{"formula": "orthorhombic NiVAs", "sg": "Pnma, no. 62", "xc": "PBEsol", "formation energy [eV per atom]": -0.5}
{"formula": "tetragonal CrSeO6", "sg": "P4/mmm, no. 123", "xc": "PBEsol", "volume [Å³ per atom]": 12}
{"formula": "Mn2C", "sg": "I4/mcm", "xc": "LDA", "remark": "doubtful: it includes the strain energy of another functional's geometry", "formation energy [eV per atom]": 0.2}
{"formula": "tetragonal GaInCdGeN4", "sg": "I-4, no. 82", "xc": "LAK", "mean electron effective mass [electron masses]": 0.14}
{"formula": "monoclinic WNbHf2C4", "sg": "C2/m, no. 12", "xc": "SevenNet-0 (machine-learned potential)", "shear modulus (Hill average) [GPa]": 111.2, "Young's modulus (Hill average) [GPa]": 295.6, "Poisson's ratio (Hill average)": 0.329, "longitudinal speed of sound in a polycrystal [km/s]": 6.003, "transverse speed of sound in a polycrystal [km/s]": 3.029, "elastic Debye temperature [K]": 445.6}
{"formula": "tetragonal InNi6Mn", "sg": "P4/mmm, no. 123", "xc": "PBEsol", "formation energy [eV per atom]": -0.1}
{"formula": "orthorhombic Ba4SrCaN2Bi2", "sg": "Cmmm, no. 65", "xc": "HSE06", "calculated band gap [eV]": 0.2}
{"formula": "tetragonal Ni2TiSc", "sg": "P4/mmm, no. 123", "xc": "r²SCAN+SOC", "density of states within about 0.2 eV of the Fermi level [states/eV per atom]": 0.899}
{"formula": "C2H16Ga9N", "sg": "P21", "xc": "r²SCAN+D3(BJ)", "lowest optical phonon at the zone centre (negative if imaginary) [cm⁻¹]": 20.84, "mean electronic relative permittivity": 4.243, "long-wavelength refractive index (mean over directions)": 2.060}
{"formula": "tetragonal HfTe", "sg": "P4/nmm, no. 129", "xc": "optPBE-vdW", "volume [Å³ per atom]": 26}
{"formula": "Cd3MnS3Se", "sg": "P4/mmm", "xc": "LDA+SOC", "remark": "not the ground state", "net magnetic moment [μB per atom]": 0.6}
{"formula": "IrPtCu3Al5", "sg": "P4mm", "xc": "r2SCAN", "density of states within about 0.2 eV of the Fermi level [states/eV per atom]": 0.347}
{"formula": "In5GaAlN7", "sg": "R3m", "case": "-1% uniaxial strain along [0001]", "xc": "HSE06", "calculated smallest direct gap [eV]": 1.757}
{"formula": "orthorhombic HfGe7N8O4", "sg": "Imm2, no. 44", "xc": "MACE-MPA-0 (machine-learned potential)", "volume [Å³ per atom]": 14}
{"formula": "monoclinic C10H10Br2O2", "sg": "Cc, no. 9", "xc": "HSE06+D3", "calculated band gap [eV]": 2.8}
{"formula": "rhombohedral Bi8Te3", "sg": "R-3m, no. 166", "xc": "GFN1-xTB (tight binding)", "shear modulus (Hill average) [GPa]": 29.85, "Young's modulus (Hill average) [GPa]": 78.28, "elastic constant C11 [GPa]": 113.8, "elastic constant C12 [GPa]": 36.34, "elastic constant C13 [GPa]": 59.84, "elastic constant C33 [GPa]": 82.91}